Computed values

Q: What does PBEsol ΔSCF on HSE06 geometries give for a Si atom (bonded to 1 O at 1.66 Å, 2 Ge at 2.35 to 2.36 Å and 1 Si at 2.42 Å; bonded to the added O; 0.7 Å into the Si0.75Ge0.25 from the Si0.75Ge0.25/SiO2 interface at the channel's lower face) at a Si dangling bond (backed by two Ge and one Si) with added OH (charge 0; 0.3 Å into the amorphous SiO2 from the Si0.75Ge0.25/SiO2 interface at the channel's lower face) in a stack of HfO2/SiO2 dielectric stack on the (001) surface of Si0.75Ge0.25 constrained in plane to the Si lattice constant (remark: atoms' shifts narrowly missed their lab check; one small model of the interface; the alloy is an ordered stand-in; the frozen core made Si's shifts 12% too large in test molecules)?
A: The ΔEB(Si 2p) with respect to the mean EB inside the Si0.75Ge0.25 without the defect is 0.71 eV, the initial-state Si 2p CLS vs. the mean line of the defect-free Si0.75Ge0.25 interior is 0.42 eV and the Si 2p CLS, final-state term (zero at the mean line inside defect-free Si0.75Ge0.25) is 0.29 eV.

Q: What does r2SCAN ΔSCF on HSE06 geometries give for a Si atom (bonded to 3 O at 1.62 to 1.63 Å and 1 Si at 2.55 Å; 1.3 Å from the defect's centre; 5.3 Å into the amorphous SiO2 from the other interface) at an O vacancy (charge 0; 5.5 Å into the amorphous SiO2 from the interface) in a stack of Si(110)–SiO2 interface (remark: atoms' shifts narrowly missed their lab check; one small model of the interface; the frozen core made Si's shifts 12% too large in test molecules)?
A: The ΔEB(Si 2p) relative to the same atom in the defect-free system is -0.61 eV.

Q: What does HSE06 ΔSCF give for a Si atom (bonded to 3 C at 1.83 to 1.88 Å and 1 Si at 2.25 Å; bonded to the added Si; 1.3 Å into the 4H-SiC from the interface) at Si on C's site (charge 0; 0.2 Å into the amorphous SiO2 from the interface) in a stack of SiO2 on 4H-SiC(1-100) (remark: atoms' shifts narrowly missed their lab check; one small model of the interface; the frozen core made Si's shifts 12% too large in test molecules)?
A: The Si 2p XPS chemical shift from the mean binding energy in the defect-free 4H-SiC interior is -0.71 eV.

Q: What does r2SCAN ΔSCF on HSE06 geometries give for a Si atom (bonded to 3 Si at 2.37 to 2.38 Å; 3.8 Å from the defect's centre; 1.7 Å into the Si0.75Ge0.25 from the interface) at a Si vacancy (charge 0; 2.0 Å into the Si0.75Ge0.25 from the interface) in a stack of SiO2-capped Si0.75Ge0.25(001) pseudomorphically strained to silicon (remark: atoms' shifts narrowly missed their lab check; one small model of the interface; the alloy is an ordered stand-in; atoms move off their sites; the frozen core made Si's shifts 12% too large in test molecules)?
A: The ΔEB(Si 2p) relative to the same atom in the defect-free system is -0.76 eV.

Task: estimate the r2SCAN ΔSCF on HSE06 geometries result for a Si atom (bonded to 4 Si at 2.35 to 2.62 Å; 2.1 Å from the defect's centre; 0.7 Å into the Si from the interface) at a Si vacancy (charge -2; 2.0 Å into the Si from the interface) in a stack of coherent Si0.5Ge0.5/Si(001) heterostructure with Si0.5Ge0.5 strained to the substrate (remark: atoms' shifts narrowly missed their lab check; one small model of the interface; the frozen core made Si's shifts 12% too large in test molecules; includes this model's interface dipole).
Answer: ΔEB(Si 2p) with respect to the mean EB inside the Si0.5Ge0.5 without the defect -0.83 eV

Q: What does HSE06 ΔSCF give for a Si atom (bonded to 3 O at 1.71 Å and 1 Hf at 3.13 Å; 1.3 Å from the defect's centre; 1.6 Å into the amorphous SiO2 from the Si/SiO2 interface at the channel's upper face) at an O vacancy (charge 0; 2.2 Å into the amorphous SiO2 from the SiO2/HfO2 interface nearest the channel's upper face) in a stack of (110) silicon with HfO2 over an interlayer of SiO2 (remark: atoms' shifts narrowly missed their lab check; one small model of the interface; the frozen core made Si's shifts 12% too large in test molecules; includes this model's interface dipole)?
A: The Si 2p CLS vs. the average BE inside defect-free Si is 1.53 eV.

Q: What does HSE06 ΔSCF give for a Si atom (bonded to 3 Si at 2.36 to 2.50 Å; 2.1 Å from the defect's centre; 8.2 Å into the Si from the other interface) at a Si vacancy (charge 0; 9.3 Å into the Si from the interface) in a stack of Si3N4 on Si(001) (remark: atoms' shifts narrowly missed their lab check; one small model of the interface; the frozen core made Si's shifts 12% too large in test molecules)?
A: The Si 2p CLS vs. the average BE inside defect-free Si is 0.08 eV.

Q: What does HSE06 ΔSCF give for a Si atom (bonded to 3 O at 1.61 to 1.67 Å and 1 Si at 2.38 Å; 1.4 Å from the defect's centre; 0.9 Å into the amorphous SiO2 from the interface) at an O vacancy (charge 0; 1.9 Å into the amorphous SiO2 from the interface) in a stack of m-HfO2(001) on a-SiO2 (remark: atoms' shifts narrowly missed their lab check; one small model of the interface; the frozen core made Si's shifts 12% too large in test molecules)?
A: The Si 2p binding energy shift relative to the average inside the defect-free amorphous SiO2 is -1.36 eV.

Q: What does PBEsol ΔSCF on HSE06 geometries give for a Si atom (bonded to 4 O at 1.60 to 1.64 Å; 2.8 Å from the defect's centre; 3.6 Å into the amorphous SiO2 from the interface) at an O vacancy (charge 0; 2.9 Å into the amorphous SiO2 from the interface) in a stack of model 2 of an amorphous SiO2 film on amorphous InGaZnO4 (remark: atoms' shifts narrowly missed their lab check; one small model of the interface; includes a wider rearrangement of the stack; atoms move off their sites; the carrier is trapped on other atoms nearby; the frozen core made Si's shifts 12% too large in test molecules)?
A: The Si 2p binding energy shift relative to the average inside the defect-free amorphous SiO2 is 0.25 eV, the initial-state component of the Si 2p binding-energy shift, referenced to the average peak position inside the pristine a-SiO2 is 0.43 eV and the final-state contribution to the Si 2p core-level shift relative to the mean line inside defect-free amorphous SiO2 is -0.18 eV.

Q: What does HSE06 ΔSCF give for a Si atom (bonded to 1 H at 1.51 Å and 3 N at 1.68 to 1.78 Å; 2.3 Å from the defect's centre; 2.1 Å into the amorphous Si3N4 from the interface at the metal face (0001) of Al0.25Ga0.75N) at interstitial H (charge +1; 1.8 Å into the amorphous Si3N4 from the interface at the metal face (0001) of Al0.25Ga0.75N) in a stack of Al0.25Ga0.75N with Si3N4 films on its polar faces (remark: atoms' shifts narrowly missed their lab check; one small model of the interface; includes a wider rearrangement of the stack; a bond of the stack has broken; the frozen core made Si's shifts 12% too large in test molecules)?
A: The ΔEB(Si 2p) relative to the same atom in the defect-free system is -1.40 eV.